First-principles data

Q: What does r2SCAN+D3(BJ)-ATM give for AuNa₂ [I4/mcm, tetragonal]?
A: The electronic DOS in a window of about ±0.4 eV centered on the Fermi energy is 0.283 states/eV per atom.

Task: estimate the r2SCAN result for a Sn_Al center (next to 8 Al, 2 Ta and 2 Ti) in Al₆TaTi [P4/mmm, tetragonal] (1 in 24).
Answer: electronic DOS in a window of about ±0.4 eV centered on the Fermi energy 0.261 states/eV per atom

Q: What does PBE give for Mg2SnP2 [P-4m2]?
A: The electronic DOS in a window of about ±0.4 eV centered on the Fermi energy is 0.432 states/eV per atom and the highest Gamma-point phonon wavenumber of the calculated cell is 259.9 1/cm.

Q: What does LDA give for Sn₃SbAs₂ [Immm, orthorhombic]?
A: The electronic DOS in a window of about ±0.4 eV centered on the Fermi energy is 0.462 states/eV per atom and the highest Gamma-point phonon wavenumber of the calculated cell is 154.2 1/cm.

Q: What does r2SCAN+D3(BJ) give for a v_O⁰ center (site 1 of 6) in ZnCuO₂ [P3m1, trigonal] (48-atom cell)?
A: The electronic DOS in a window of about ±0.4 eV centered on the Fermi energy is 0.564 states/eV per atom.

Q: What does PBEsol give for a v_Ge⁰ center in cubic GeTe [Fm-3m, cubic] (32-atom cell) (remark: doubtful)?
A: The electronic DOS in a window of about ±0.4 eV centered on the Fermi energy is 0.290 states/eV per atom.

Q: What does PBEsol give for In₂NiLi₃Mg₂ [P-4m2, tetragonal]?
A: The electronic DOS in a window of about ±0.4 eV centered on the Fermi energy is 0.336 states/eV per atom and the mixing enthalpy with respect to Fm-3m MgNi₂In and Fm-3m MgLi₂In is -9.696 meV atom⁻¹.

Task: estimate the PBEsol result for a v_Sn⁰ center in hexagonal SnNi₃ (24-atom cell).
Answer: electronic DOS in a window of about ±0.4 eV centered on the Fermi energy 0.984 states/eV per atom, degree of spin polarisation around EF -4.20 % and maximum spin magnetic moment on a single atom 0.042 μ_B

Q: What does PBEsol give for a v_Hf⁰ center in Ti₃HfCN [Amm2, orthorhombic] (24-atom cell)?
A: The electronic DOS in a window of about ±0.4 eV centered on the Fermi energy is 0.686 states/eV per atom.

Task: estimate the r2SCAN result for As substituting for Si (next to 1 Co and 3 Ni) in Co2NiSi6 [P-3m1] (16.7% As).
Answer: electronic DOS in a window of about ±0.4 eV centered on the Fermi energy 0.246 states/eV per atom

Q: What does LAK give for CuBaO₂ [Cmcm, orthorhombic]?
A: The electronic DOS in a window of about ±0.4 eV centered on the Fermi energy is 0.179 states/eV per atom.

Task: estimate the LDA result for a v_Mo⁰ center in MoTiN₂ [P-6m2, hexagonal] (36-atom cell).
Answer: electronic DOS in a window of about ±0.4 eV centered on the Fermi energy 0.444 states/eV per atom

Q: What does PBE+rVV10L give for W [Pm-3n, cubic]?
A: The electronic DOS in a window of about ±0.4 eV centered on the Fermi energy is 0.436 states/eV per atom.

Q: What does PBEsol give for a N_O center (site 2 of 5) in ReW₃O₁₂ [P4/mmm, tetragonal] (1 in 24) (remark: doubtful: the average over energy may be far from the value at the Fermi level itself, and can even change the other way)?
A: The electronic DOS in a window of about ±0.4 eV centered on the Fermi energy is 0.152 states/eV per atom.

Task: estimate the r2SCAN result for MoNbC₂ [Pmm2, orthorhombic].
Answer: electronic DOS in a window of about ±0.4 eV centered on the Fermi energy 0.570 states/eV per atom

Q: What does PBE give for WZrCS [P-6m2, hexagonal]?
A: The electronic DOS in a window of about ±0.4 eV centered on the Fermi energy is 0.422 states/eV per atom.

Task: estimate the revPBE result for ordered Ta₀.₅Nb₀.₅C [P3m1, trigonal].
Answer: electronic DOS in a window of about ±0.4 eV centered on the Fermi energy 0.761 states/eV per atom

Q: What does rev-vdW-DF2 give for a Ta_Nb center in MoNbB₄ [P6/mmm, hexagonal] (1 in 4)?
A: The electronic DOS in a window of about ±0.4 eV centered on the Fermi energy is 0.381 states/eV per atom.

Task: estimate the PBE result for B2 CoAl [Pm-3m] (remark: doubtful).
Answer: electronic DOS in a window of about ±0.4 eV centered on the Fermi energy 0.427 states/eV per atom

Task: estimate the r2SCAN result for TiZrN [Cmmm, orthorhombic].
Answer: electronic DOS in a window of about ±0.4 eV centered on the Fermi energy 0.494 states/eV per atom

Task: estimate the PBE+D3(BJ) result for a Cl_Se center (site 1 of 3) in SnHfSe₃Te [P3m1, trigonal] (3.7% Cl).
Answer: electronic DOS in a window of about ±0.4 eV centered on the Fermi energy 0.190 states/eV per atom

Task: estimate the r2SCAN result for O substituting for N (site 2 of 4) in Zr8CN7 [P-1] (1 in 14).
Answer: electronic DOS in a window of about ±0.4 eV centered on the Fermi energy 0.295 states/eV per atom

Q: What does LDA give for ordered RuCl₀.₅Br₂.₅ [Amm2, orthorhombic]?
A: The electronic DOS in a window of about ±0.4 eV centered on the Fermi energy is 0.613 states/eV per atom.

Task: estimate the PBE+D3(BJ) result for a Sb_Te center in PtTe [R-3m, rhombohedral] (12.5% Sb).
Answer: electronic DOS in a window of about ±0.4 eV centered on the Fermi energy 0.454 states/eV per atom

Q: What does r2SCAN+SOC give for a v_Sb⁰ center (next to 3 Ga and 1 In) in GaIn₂Sb₃ [P3m1, trigonal] (24-atom cell) (remark: doubtful)?
A: The electronic DOS in a window of about ±0.4 eV centered on the Fermi energy is 0.150 states/eV per atom.

Task: estimate the PBE result for Sr7CaIn2Bi2 [Fmm2].
Answer: electronic DOS in a window of about ±0.4 eV centered on the Fermi energy 0.738 states/eV per atom and mixing enthalpy with respect to P4mm Ca₄InBi and P4mm Sr₄InBi -11.44 meV atom⁻¹

Task: estimate the AM05 result for a Ga_Si center in Ni₂HfSi₂ [I4/mmm, tetragonal] (under -1.6% of biaxial strain in the (001) plane, 25% Ga).
Answer: electronic DOS in a window of about ±0.4 eV centered on the Fermi energy 0.626 states/eV per atom

Q: What does PBE give for a Si_C center in Hf₅C₂N₃ [R-3m, rhombohedral] (16.7% Si)?
A: The electronic DOS in a window of about ±0.4 eV centered on the Fermi energy is 0.257 states/eV per atom.

Q: What does rev-vdW-DF2 give for ordered NiGe₀.₁₂₅Si₀.₈₇₅ [Cm, monoclinic]?
A: The electronic DOS in a window of about ±0.4 eV centered on the Fermi energy is 0.290 states/eV per atom.

Q: What does LDA give for an O_N center in NbTaCN [P3m1, trigonal] (25% O)?
A: The electronic DOS in a window of about ±0.4 eV centered on the Fermi energy is 0.446 states/eV per atom.

Q: What does PBEsol give for SrAg2Au3 [Cmmm]?
A: The electronic DOS in a window of about ±0.4 eV centered on the Fermi energy is 0.360 states/eV per atom.

Q: What does GFN1-xTB (tight binding) give for a P_S center (site 5 of 7) in TaW₃S₇Se [P3m1, trigonal] (4.76% P)?
A: The electronic DOS in a window of about ±0.4 eV centered on the Fermi energy is 0.301 states/eV per atom.